| Formula | Space group | System | Functional | Remark | ΔH_f [eV atom⁻¹] | lab value |
|---|---|---|---|---|---|---|
| W5MoAl2 | P-4m2 | - | DFT-HSE06 | - | -0.09 | - |
| CaLa2Zn | No. 71 | - | vdW-DF-cx | doubtful: it includes the strain energy of another functional's geometry | -0.05 | - |
| Sc4SbTe2S2 | No. 12 | - | r2SCAN+SOC | doubtful: it includes the strain energy of another functional's geometry | -1.65 | - |
| La2FeAlO6 | I4/m | - | DFT-r2SCAN | not the ground state | -3.18 | - |
| Ba2IrO3 | Immm | - | DFT (LDA) | doubtful: it includes the strain energy of another functional's geometry | -2.27 | - |
| CsAlH2 | Cmcm | - | PET-OMat-S+D3(BJ) (machine-learned potential) | - | -0.22 | - |
| YTi2Co3 | No. 123 | - | BEEF-vdW | doubtful: it includes the strain energy of another functional's geometry | -0.28 | - |
| Hf2CN4 | No. 164 | - | DFT-PBEsol | - | -1.18 | - |
| Rh3Co2Ru2Ti | Pmm2 | - | DFT-PBEsol | - | -0.10 | - |
| gallium orthoarsenate (GaAsO4) | No. 20 | - | DFT-PBEsol | - | -1.52 | GaAsO4 (P3121): formation enthalpy -240.6 kcal/mol (298 K) |
| ordered Sr0.8Ca0.2Te | No. 139 | - | N12 | doubtful: it includes the strain energy of another functional's geometry | -1.51 | - |
| Li3Tl2Br5 | No. 12 | - | DFT-HSE06 | - | -1.41 | - |
| MnCo5Ga2 | No. 139 | - | DFT-PBEsol | - | -0.12 | - |
| Hf2Pt3Pd | No. 99 | - | PET-MAD-S 1.6 (machine-learned potential) | - | -1.06 | - |
| NbMo3S4Se4 | Cm | sheet, 1 layer | BEEF-vdW | doubtful: it includes the strain energy of another functional's geometry | -0.76 | - |
| Mn3Fe2Co2 | No. 166 | - | DFT-r2SCAN | - | 0.54 | - |
| CsHg2GaSe4 | I222 | - | DFT-HSE06 | - | -0.71 | - |
| Ti3Fe5RuSi2Ge | No. 8 | - | DFT-r2SCAN | - | -0.51 | - |
| CrMoRu6Al4 | No. 38 | - | DFT-PBEsol | - | -0.46 | - |
| Zr2TiC2 | C2/m | - | PET-OMat-S (machine-learned potential) | - | -0.76 | - |
| germanium(II) sulfide (GeS) | No. 186 | two-dimensional (2D) nanosheet, 1 layer | rev-vdW-DF2 | - | -0.23 | - |
| ordered Mg0.75Zn0.25Se | No. 121 | - | AM05 | - | -1.06 | - |
| Pd7PtSn | No. 42 | - | optPBE-vdW | - | -0.22 | - |
| HfTiC2 | Pmmn | - | r2SCAN+rVV10 | doubtful: it includes the strain energy of another functional's geometry | -1.08 | - |